First-principles data

compound; system; theory; remark; result
HiPr-amd adsorbed on Co/Si-terminated CoSi2(110); HiPr-amd: N,N'-diisopropylacetamidine; r²SCAN+rVV10//rev-vdW-DF2; the same calculation in rev-vdW-DF2 missed its lab check; "adsorption energy E_ads (negative = bound) -2.03 eV; formation energy referenced to gas-phase CH₄, NH₃ and H₂ 5.57 eV"
TiCl₄(ads) on surface-fluorinated wurtzite-structure ZnO(101̄0) with 11.9 F per 100 Å²; undissociated, 0.75 molecules/nm²; r²SCAN+rVV10; "not checked against measurements; partly dissociated, with a bond stretched by over 18%; the surface is metastable, as it has a lower form; at best metastable, as a reacted form is lower in r2SCAN+rVV10; a bond of the surface opens"; adsorption energy (negative if bound) -1.93 eV
W(CO)₆ adsorbed on 4H-SiC(0001) with monolayer OH termination of the top Si atoms; undissociated, 1.02 molecules/nm²; RPBE-D3//r²SCAN+rVV10; "not checked against measurements; an idealized termination"; adsorption energy (negative if bound) -0.39 eV
HCl over fluorinated rutile SnO₂(110) bearing F at 4.7 nm⁻² in terminal and 4.7 nm⁻² in bridging sites; undissociated, 0.78 molecules/nm²; ωB97M-V//r²SCAN+rVV10; "not checked against measurements; depends on the slab's thickness"; adsorption energy (negative if bound) -0.31 eV
Si-terminated hexagonal MoSi₂(101̄1) with adsorbed CH₃CCH; -; r²SCAN+rVV10//rev-vdW-DF2; the same calculation in rev-vdW-DF2 missed its lab check; "adsorption energy E_ads (negative = bound) -2.85 eV; formation energy referenced to gas-phase CH₄ and H₂ 2.46 eV"
aniline adsorbed on fluorinated α-Al2O3(0001), with 15.3 bridging F per nm²; coverage 0.73 per nm², intact; RPA@PBEsol//r²SCAN+rVV10; not checked against measurements; adsorption energy (negative if bound) -0.32 eV
AlMe2Cl adsorbed on hydroxylated monoclinic HfO2(-111), with 2.3 terminal OH and 2.3 bridging OH per nm²; coverage 0.76 per nm², intact; RPBE-D3//r²SCAN+rVV10; "not checked against measurements; counts from the monomer, though the vapour can be largely dimers"; adsorption energy (negative if bound) -1.95 eV
AcOH/Cu(100) (clean surface); undissociated, 0.99 molecules/nm²; rev-vdW-DF2; the same calculation in r2SCAN+rVV10 missed its lab check; adsorption energy (negative if bound) -0.58 eV
BF₃ adsorbate on Mo(111); -; RPBE//rev-vdW-DF2; the same calculation in rev-vdW-DF2 missed its lab check; "adsorption energy E_ads (negative = bound) -0.52 eV; formation energy referenced to gas-phase HF, BH₃ and H₂ -4.32 eV"
EtOH adsorbed on bare Ge(100), with buckled dimers (p(2×2)); undissociated, 0.78 molecules/nm²; rev-vdW-DF2//r²SCAN+rVV10; the same calculation in r2SCAN+rVV10 missed its lab check; adsorption energy (negative if bound) -0.76 eV
AlMe3 adsorbed on amorphous Si3N4 with 4.3 NH2 and 4.3 NH per nm²; undissociated, 0.86 molecules/nm²; RPBE-D3//r²SCAN+rVV10; "not checked against measurements; one small patch, and a learned potential made the glass; counts from the monomer, though the vapour can be largely dimers; the surface is metastable, as it has a lower form"; adsorption energy (negative if bound) -1.50 eV
SiH₄ on monoclinic ZrO₂(001) after fluorination to 7.5 bridging F per square nanometre; undissociated, 0.93 molecules/nm²; r²SCAN+rVV10; not checked against measurements; adsorption energy (negative if bound) -0.42 eV
SiMe3Cl adsorbed on fluorinated bixbyite Y2O3(111), with 3.1 bridging F per nm²; undissociated, 0.52 molecules/nm²; r²SCAN+rVV10; "not checked against measurements; at best metastable, as a reacted form is lower in r2SCAN+rVV10"; adsorption energy (negative if bound) -0.92 eV
NH3 adsorbed on bare zinc-blende ZnS(110); coverage 0.82 per nm², intact; ωB97M-V//r²SCAN+rVV10; the same calculation in r2SCAN+rVV10 missed its lab check; adsorption energy (negative if bound) -1.28 eV
NH3 adsorbed on GaAs(100)-(2×2), ending in As-S pairs; undissociated, 0.78 molecules/nm²; ωB97M-V//r²SCAN+rVV10; not checked against measurements; adsorption energy (negative if bound) -0.49 eV
SiMe3(NEt2) adsorbed on α-cristobalite SiO2(101) with 2.4 OSiMe3 and 2.4 OH per nm²; undissociated, 0.61 molecules/nm²; r²SCAN+rVV10; "not checked against measurements; one of several forms of this termination"; adsorption energy (negative if bound) -0.56 eV
AlMeCl2 adsorbed on bare Ir(111); undissociated, 0.98 molecules/nm²; r²SCAN+rVV10; "this method missed its lab check; counts from the monomer, though the vapour can be largely dimers"; adsorption energy (negative if bound) -2.33 eV
Pt(MeCp)Me3 adsorbed on bare MgO(100); coverage 0.71 per nm², intact; rev-vdW-DF2//r²SCAN+rVV10; not checked against measurements; adsorption energy (negative if bound) -0.56 eV
cyclo[CH(CH2CH3)CH2CH2CH2CH2CH2] adsorbed on Ru(10-11); -; rev-vdW-DF2; this method missed its lab check; "adsorption energy E_ads (negative = bound) -0.98 eV; formation energy referenced to gas-phase CH₄ and H₂ 4.02 eV"
HN(CH₃)₂ surface species on a TaSi₂(101̄2) slab with silicon termination; -; RPBE//rev-vdW-DF2; the same calculation in rev-vdW-DF2 missed its lab check; "adsorption energy E_ads (negative = bound) -0.49 eV; formation energy referenced to gas-phase CH₄, NH₃ and H₂ 1.70 eV"
hexafluorobutadiene adsorbed on bare amorphous InGaZnO4; coverage 0.86 per nm², intact; RPBE-D3//r²SCAN+rVV10; "not checked against measurements; one small patch, and a learned potential made the glass; a bond of the surface opens"; adsorption energy (negative if bound) -2.12 eV
RuCp2 adsorbed on hydroxylated anatase TiO2(001), with 4.7 terminal OH per nm²; undissociated, 0.78 molecules/nm²; RPA+rSE@PBEsol//r²SCAN+rVV10; "not checked against measurements; the real surface's reconstruction is left out"; adsorption energy (negative if bound) -0.83 eV
SiMe2(NMe2)2 adsorbed on bare β-Mo2N(001); coverage 0.69 per nm², intact; vdW-DF2; "the same calculation in r2SCAN+rVV10 missed its lab check; the surface is metastable, as it has a lower form"; adsorption energy (negative if bound) -1.17 eV
CO on GaN(0001) where each top Ga atom carries either NH₂ (three in four) or NH₃ (one in four); undissociated, 0.95 molecules/nm²; ωB97M-V//r²SCAN+rVV10; "not checked against measurements; the slab has an unscreened polarization field"; adsorption energy (negative if bound) -0.14 eV